Simulation summary

compound & symmetry & case & theory & remark & result \\
\hline
PtTi3 & Pm-3n & [001]–[110] shear strain: +4.5% & HSE06 & - & density of electronic states g(E) within roughly 0.2 eV on either side of the Fermi level 0.817 states/eV per atom; elastic strain energy 4.294 meV/atom; shear stress 2.104 GPa \\
BiNaTe2Zr2 & R-3m & at p = 3 GPa & HSE06 & - & density of electronic states g(E) within roughly 0.2 eV on either side of the Fermi level 0.297 states/eV per atom \\
HfSnTiZr & P4mm & in the HfTiNbSn lattice & SOGGA & - & density of electronic states g(E) within roughly 0.2 eV on either side of the Fermi level 1.194 states/eV per atom; ⟨vF⟩ 2.625 10⁵ m/s \\
D019 WIr3 & P63/mmc & - & r²SCAN+rVV10 & doubtful & density of electronic states g(E) within roughly 0.2 eV on either side of the Fermi level 0.489 states/eV per atom \\
Ta2NbCN2 & Pm & - & HSE06 & - & density of electronic states g(E) within roughly 0.2 eV on either side of the Fermi level 0.166 states/eV per atom; GH 186.3 GPa; Young's modulus (Voigt–Reuss–Hill average) 465.7 GPa; polycrystalline Poisson's ratio ν (Hill average) 0.250; polycrystalline longitudinal sound velocity 6.861 km s⁻¹; vt (polycrystal) 3.960 km s⁻¹ \\
MgRh2 & Fd-3m & - & vdW-DF-cx & - & density of electronic states g(E) within roughly 0.2 eV on either side of the Fermi level 1.063 states/eV per atom \\
S2Se3Sn3Te & P3m1 & in the Pt3TeS2Se3 lattice & MGGAC & - & density of electronic states g(E) within roughly 0.2 eV on either side of the Fermi level 0.070 states/eV per atom \\
NbRhIr2 & P4/mmm & - & LDA & - & density of electronic states g(E) within roughly 0.2 eV on either side of the Fermi level 0.415 states/eV per atom; ⟨vF⟩ 6.236 10⁵ m/s; GH 209.6 GPa; Young's modulus (Voigt–Reuss–Hill average) 521.6 GPa; C11 556.5 GPa; C12 223.3 GPa \\